{"compound": "pair of neutral Ne and Ba atoms in vacuum", "system": "lowest electronic state found, positive if the Ba end is positive", "method": "scalar-relativistic r2SCAN", "electric dipole moment at an internuclear distance of 2 Å [D]": -0.99, "electric dipole moment at an internuclear distance of 2.2 Å [D]": -1.17, "electric dipole moment at an internuclear distance of 2.4 Å [D]": -1.31, "electric dipole moment at an internuclear distance of 2.6 Å [D]": -1.39, "electric dipole moment at an internuclear distance of 2.8 Å [D]": -1.39, "electric dipole moment at an internuclear distance of 3 Å [D]": -1.31}
{"compound": "gaseous SiHFBr⁻", "system": "singlet, anion of: bromofluorosilyl radical", "method": "ωB97X-D3(BJ)", "Hirshfeld charge q(Si) [e]": -0.14, "Hirshfeld charge q(H) [e]": -0.16, "Hirshfeld charge q(F) [e]": -0.30, "Hirshfeld charge q(Br) [e]": -0.41}
{"compound": "reaction C2H6* → 2 CH3* on Si-terminated hexagonal MoSi2(10-11)", "method": "harmonic transition-state theory on RPBE//rev-vdW-DF2", "remark": "only an estimate, as no saddle converged; the reactant is unbound in this method, so this means little", "log10 k_fwd (s⁻¹) at 200 °C": -12.8, "log10 k_fwd (s⁻¹) at 300 °C": -8.4, "log10 k_fwd (s⁻¹) at 400 °C": -5.2}
{"compound": "bare Si(100), with buckled dimers (p(2×2))", "system": "reaction PH2(tBu) → PH2* + tBu* (PH2(tBu) = (tert-butyl)phosphine), 1.18 nm² cell, gas at 10 Pa", "method": "transition-state theory on HSE06-D3(BJ)//r2SCAN+rVV10", "remark": "r2SCAN+rVV10 missed its lab check on sticking probabilities; a higher saddle may lie on the way; a lower path may exist; with estimated vibrations", "log10(k/s⁻¹) from the adsorbed state at 250 °C": -3.9}
{"compound": "gaseous isobutane", "system": "C atom (bonded to 3 H and C; one of 3 alike), isolated molecule", "method": "RPBE ΔSCF on r2SCAN+rVV10 geometries", "C 1s XPS binding energy on the vacuum scale with single-line experimental calibration [eV]": 290.36, "E_B(C 1s) − E_B(C 1s of C bonded to 4 H in gas-phase CH4) [eV]": -0.48}
{"compound": "clean Cu(111)", "system": "reaction [C6H6N]* + TaCl5 → Cl* + [C6H6N]TaCl4 at a full inhibitor layer of aniline (bound by aniline → C6H6N* + ½ H2; 5.4 per nm²), 1.48 nm² cell", "method": "rev-vdW-DF2//r2SCAN+rVV10", "remark": "not checked against measurements; a lower path may exist; an inhibitor lifts off the surface, over an unknown barrier; the top may be a constrained point on the way into the layer", "TS energy relative to separated reactants [eV]": 6.06}
{"compound": "pair of neutral Fe and Nb atoms in vacuum", "system": "lowest electronic state found, relative to the separate atoms", "method": "scalar-relativistic MP2", "remark": "not checked against measurements; less sure, as one determinant describes the pair poorly", "interaction potential at an internuclear distance of 1.1 Å [eV]": 48.91}
{"compound": "cristobalite-like GeSe2", "space_group": "I-42d", "system": "O on Se's site", "method": "r2SCAN+rVV10 with HSE06 band edges", "remark": "the carriers may be the host's own", "(0/2−) charge transition level above the VBM [eV]": 2.07, "(0/2−) charge transition level below the CBM [eV]": 0.30}